DFT results

With r²SCAN+rVV10, we obtain for the reaction AlCl3(DME)* + 3 H* (on O) → Al vacancy holding 3 H + AlCl3(DME)(g) (DME = 1,2-dimethoxyethane) at a top Al atom (originally bonded to 3 O) on clean α-Al2O3(0001) (in-plane supercell area: 1.37 nm2) (remark: not checked against measurements; a state may be metastable) a desorption energy of the etching product of 3.60 eV.